Calculated properties

Cd3Zn2S3Te2 (space group I-4m2) by PBEsol+D3 -> volume 25.6 Å³ per atom
Ge1 Hg1 Se1 (space group C2/m) by PBEsol -> formation energy -0.08 eV per atom
C$_{22}$H$_{14}$N$_2$ (space group P2$_1$/c), at 4.5 GPa by rVV10 -> lowest optical phonon at the zone centre (negative if imaginary) 56.56 cm⁻¹
Pt3 V1 (space group I4/mmm), at the lattice parameters of VRu$_3$ by optPBE-vdW -> density of states within about 0.2 eV of the Fermi level 0.970 states/eV per atom, mean Fermi velocity 3.008 10⁵ m/s
Ca1 Cu3 Pd1 Zn2 (space group Fmm2), (001)-plane biaxial strain: +1.6%, cell clamped out of plane by r2SCAN -> energy relative to the unstrained cell 5.350 meV/atom, mean in-plane stress, positive in tension 3.477 GPa
Co3 Cu1 Ta1 Ti1 (space group R3m) by PBEsol -> density of states within about 0.2 eV of the Fermi level 1.245 states/eV per atom
B2AsBi (space group R3m), -1% uniaxial strain along [11-20] by PET-MAD-S 1.6+D3(BJ) (machine-learned potential) -> volume 16.7 Å³ per atom
Co4 Hf1 In4 Pt4 Zr3 (space group P$\bar{4}$3m), uudd state by r2SCAN (remark: doubtful) -> energy relative to the parallel start -6.440 meV per Co atom
Al4 Co5 Si1 (space group P4/mmm) by HSE06 (remark: doubtful) -> formation energy -0.50 eV per atom
Hf3 Nb1 Rh6 Y2 (space group I4mm) by r2SCAN -> formation energy -0.82 eV per atom
CdMnAu2 (space group Fm-3m) by WC -> magnetic moment 1.02 μB per atom
Ag2 Br6 Mo1 (space group R$\bar{3}$) by LDA -> density of states within about 0.2 eV of the Fermi level 0.525 states/eV per atom, spin polarisation near the Fermi level 99.81 %, largest spin moment on one atom 1.730 μB
Dy1 H1 O2 (space group P2$_1$/m), at the lattice parameters of SmHO$_2$ by HSE06 -> largest spin moment on one atom 4.941 μB; vs experimental value: unstrained Dy1 H1 O2 (monoclinic, P21/m): ordered moment = 9.4 μB (for Dy, 4.2 K)
C$_2$H$_2$N$_4$O$_{12}$ (space group P2$_1$/c), (010)-plane biaxial strain: +2.4%, cell clamped out of plane by DD-RSH-CAM -> calculated band gap 9.61 eV
C3 O1 Sn4 (space group R$\bar{3}$m) by HSE06 -> volume 13.9 Å³ per atom
Se8 Sn1 Ta2 V1 (space group P3m1), uniaxially strained by -1% along [11$\bar{2}$0] by HSE06 -> magnetic moment 0.11 μB per atom